At the MACE-MPA-0 (machine-learned potential) level, the Hf-Ti-Nb-Ga compound HfTiNb4Ga6 (space group C2/m) shows a volume of 16.7 Å³ per atom. At the rSCAN level, LaCdInGaAl4 (space group P4mm) (remark: doubtful: it includes the strain energy of another functional's geometry) shows an energy of mixing from LaCdGa2Al4 and LaCdIn2Al4 in the P4/mmm structure of 3.299 meV/atom.